Computed values

Q: What does r2SCAN+U give for CaAc2VO6 (space group P21/c)?
A: The NN V–O separation is 1.89 Å, the NN Ca–O separation is 2.27 Å and the NN Ac–O separation is 2.51 Å.

Q: What does r2SCAN give for CaZrTi2O7 (space group C2)?
A: The second-order elastic constant C11 is 167 GPa, the second-order elastic constant C12 is 110 GPa, the second-order elastic constant C13 is 108 GPa, the second-order elastic constant C22 is 150 GPa, the second-order elastic constant C23 is 97.9 GPa and the second-order elastic constant C33 is 191 GPa.

Q: What does r2SCAN give for V3Mo5 (space group Im-3m)?
A: The E_f is -0.12 eV per atom.

Q: What does r2SCAN+rVV10 give for Mn(NH2)2F2 (space group C2/m)?
A: The V_zz(Mn) is 3.65 ×10²¹ V/m², the manganese electric field gradient (EFG) asymmetry parameter is 0.08, the magnitude of the Mn quadrupole coupling constant is 29.1 MHz, the highest NQR transition frequency for Mn is 8.72 MHz, the V_zz(N) is -2.54 ×10²¹ V/m² and the nitrogen electric field gradient (EFG) asymmetry parameter is 0.81.

Task: estimate the r2SCAN result for Ti5S2 (space group C2/c).
Answer: n(Ti 3d) per atom summed over filled states 3.1, DOS-weighted average of E − E_F over occupied Ti 3d states -1.62 eV, n(S 3p) per atom summed over filled states 4.5 and DOS-weighted average of E − E_F over occupied S 3p states -6.29 eV

Task: estimate the r2SCAN+rVV10 result for Ca2SnTe3 (space group Immm).
Answer: second-order elastic constant C44 16.8 GPa, second-order elastic constant C55 47.1 GPa and second-order elastic constant C66 16.6 GPa

Task: estimate the r2SCAN result for La2CoRhGe4 (space group Amm2).
Answer: mean Bader charge on lanthanum atoms 1.54 e, mean Bader charge on cobalt atoms -0.36 e, mean Bader charge on rhodium atoms -0.92 e and mean Bader charge on germanium atoms -0.45 e

Q: What does r2SCAN give for Co2ZnB (space group C2/m)?
A: The Co 3d partial density of states at the Fermi level per eV per Co atom is 0.87, the Zn 3d partial density of states at the Fermi level per eV per Zn atom is 0.013 and the B 2p partial density of states at the Fermi level per eV per B atom is 0.14.